Calculated properties

Formula & Symmetry & Functional & ΔE$_{mix}$ vs. Amm2 Na$_{4}$Ag$_{2}$SbBi and Amm2 K$_{4}$Ag$_{2}$SbBi [meV atom⁻¹] \\
\hline
monoclinic KNa$_{3}$Ag$_{2}$SbBi & Pm & HSE06 & 19.84 \\